At the r²SCAN level, silver hexacyanocobaltate [P-31m, #162] shows a calculated min. direct gap of 3.67 eV. According to r²SCAN, TlInF4 [C2/c, #15] has a calculated min. direct gap of 3.36 eV and a calculated band gap with SOC of 3.31 eV. At the HSE level, MgSiAsP [I212121, #24] shows a calculated min. direct gap of 1.89 eV and a calculated band gap with SOC of 1.87 eV. According to HSE, Ca2MnTiO6 [P21/c, #14] has a calculated min. direct gap of 3.15 eV. According to GW (G0W0@r²SCAN), BaI2·2H2O [C2/c, #15] has a calculated min. direct gap of 6.03 eV, a QP renormalization factor Z_VBM of 0.81, a renormalisation factor Z at the conduction-band minimum of 0.85, a calculated band gap with SOC of 5.79 eV and a calculated direct band gap with SOC of 5.79 eV. At the HSE level, Mn2VO4 [Cm, #8] shows a calculated min. direct gap of 1.19 eV. At the HSE level, BaCaZnTe3 [Cmcm, #63] shows a calculated min. direct gap of 2.26 eV, a calculated band gap with SOC of 1.73 eV and a calculated direct band gap with SOC of 2.09 eV. According to r²SCAN+rVV10, RbAg2Zn2Br7 [R32, #155] has a calculated min. direct gap of 3.12 eV. At the HSE level, TlCa2PuCl8 [P2/m, #10] shows a calculated min. direct gap of 3.25 eV. According to r²SCAN+rVV10, C16H20N2OS [P-1, #2] has a calculated min. direct gap of 3.37 eV. According to r²SCAN+rVV10, C14H12ClNO3 [P-1, #2] has a calculated min. direct gap of 2.96 eV. According to r²SCAN, Cs4AmO5 [I4, #79] has a calculated min. direct gap of 0.85 eV and a calculated band gap with SOC of 0.88 eV. According to HSE, zinc selenate [Pnma, #62] has a calculated min. direct gap of 4.53 eV and a calculated band gap with SOC of 4.50 eV. At the HSE level, K2VS3 [P-1] shows a calculated min. direct gap of 2.17 eV and a calculated band gap with SOC of 2.05 eV. At the r²SCAN+U level, ZnMn3F8 [C222, #21] shows a calculated min. direct gap of 3.45 eV. At the HSE level, Tl4VBr7 [C2/m, #12] shows a calculated min. direct gap of 1.61 eV and a calculated band gap with SOC of 1.60 eV. At the HSE level, C8H12Cl6N6O2Sn [P-1, #2] shows a calculated min. direct gap of 4.06 eV, a calculated band gap with SOC of 3.95 eV and a calculated direct band gap with SOC of 4.06 eV. According to HSE, ZnCrSi4O10 [P4/ncc] has a calculated min. direct gap of 4.44 eV. At the HSE level, Tl3Pb2PaS6 [C2/m, #12] shows a calculated min. direct gap of 2.64 eV, a calculated band gap with SOC of 2.20 eV and a calculated direct band gap with SOC of 2.38 eV. At the HSE level, K2Ti(O2)F4·H2O [P21/c, #14] shows a calculated min. direct gap of 4.52 eV and a calculated band gap with SOC of 4.51 eV. At the HSE level, Rb3TaS4 [Pnma] shows a calculated min. direct gap of 3.83 eV, a calculated band gap with SOC of 3.81 eV and a calculated direct band gap with SOC of 3.81 eV. At the HSE level, RbBaSb [P63/mmc, #194] shows a calculated min. direct gap of 1.14 eV, a calculated band gap with SOC of 0.83 eV and a calculated direct band gap with SOC of 1.10 eV. At the r²SCAN level, scandium oxide [R-3, #148] shows a calculated min. direct gap of 4.69 eV. As measured, Sc2O3 (bixbyite, Ia-3) has a band gap of 6.3 eV. At the GW (G0W0@HSE06) level, ordered Mg0.25Hg0.75Se [P-43m, #215] shows a calculated min. direct gap of 1.06 eV, a QP renormalization factor Z_VBM of 0.75, a renormalisation factor Z at the conduction-band minimum of 0.78, a calculated band gap with SOC of 0.97 eV and a calculated direct band gap with SOC of 0.97 eV. According to HSE, FeCrTeO6 [P42nm, #102] has a calculated min. direct gap of 2.84 eV and a calculated band gap with SOC of 2.84 eV. According to HSE, Y2BiH3 [C2/m] has a calculated min. direct gap of 0.60 eV, a calculated band gap with SOC of 0.13 eV and a calculated direct band gap with SOC of 0.41 eV. According to HSE, Y6WO12 [R-3, #148] has a calculated min. direct gap of 4.63 eV, a calculated band gap with SOC of 4.47 eV and a calculated direct band gap with SOC of 4.53 eV. According to HSE, CuNiV4O12 [C2, #5] has a calculated min. direct gap of 3.38 eV. At the HSE level, C15H17Cl2NO [Cc, #9] shows a calculated min. direct gap of 4.53 eV and a calculated band gap with SOC of 4.53 eV. At the r²SCAN level, Rb2Sc3F11 [P21/m] shows a calculated min. direct gap of 6.42 eV. According to HSE, Li8ThSe6 [R-3] has a calculated min. direct gap of 4.02 eV, a calculated band gap with SOC of 3.71 eV and a calculated direct band gap with SOC of 3.97 eV. At the HSE level, Na2Np2VS6 [C2/m, #12] shows a calculated min. direct gap of 1.48 eV.